Simulation summary

Formula, Space group, Case, Theory, Remark, Result
Al2O3 (alumina), R3m, +2.4% uniaxial strain parallel to [0001], PET-MAD-S 1.6+D3(BJ) (machine-learned potential), -, strain energy per atom 6.127 meV per atom; stress along the uniaxial loading direction (positive for tension) 9.079 GPa
Pd3AuCu4, Pmm2, "uniaxial strain ∥ [001]: -3%, transverse dimensions constant", EAM (force field), -, strain energy per atom 8.628 meV per atom; stress along the uniaxial loading direction (positive for tension) -6.944 GPa
TaW6, Fmmm, +1% (010) biaxial strain, EAM (force field), -, strain energy per atom 5.055 meV per atom; average in-plane stress (tensile positive) 4.930 GPa
Ge3Hf3N8, P-6, +2% biaxial strain in the (0001) plane, PET-OMat-S (machine-learned potential), -, strain energy per atom 9.846 meV per atom; average in-plane stress (tensile positive) 5.325 GPa
CdHgSe2, P-4m2, -4.5% (001) biaxial strain, LDA, -, strain energy per atom 14.97 meV per atom; average in-plane stress (tensile positive) -1.960 GPa
Bi3SbTe6, Pm, "(001)-plane biaxial strain: +4.5%, cell clamped out of plane", PBE+D3(BJ), doubtful, strain energy per atom 35.13 meV per atom
HfZrO4 (HZO), Pmmn, under +2.25% shear between [100] and [001], PBEsol, -, strain energy per atom 0.496 meV per atom; shear component of the stress tensor 0.648 GPa
CdHgBr4, P-4m2, +1% (001) biaxial strain, PBE+D3(BJ), -, strain energy per atom 0.307 meV per atom; average in-plane stress (tensile positive) 0.170 GPa
WCr2Si6, C222, "(001)-plane biaxial strain: +2%, cell clamped out of plane", PBEsol, -, strain energy per atom 14.53 meV per atom; average in-plane stress (tensile positive) 9.127 GPa
Mg2ZnO3, C2/m, "(001)-plane biaxial strain: -3%, cell clamped out of plane", PET-MAD-S 1.6+D3(BJ) (machine-learned potential), -, strain energy per atom 23.99 meV per atom; average in-plane stress (tensile positive) -14.86 GPa
ferroelectric LiNbO3, R3c, +0.8% uniaxial strain along [0001], PBEsol, -, strain energy per atom 0.341 meV per atom; stress along the uniaxial loading direction (positive for tension) 1.583 GPa
Li2TaNbO6, R-3, "+2% uniaxial strain along [1-100], other dimensions held", PBEsol, -, strain energy per atom 3.149 meV per atom; stress along the uniaxial loading direction (positive for tension) 5.200 GPa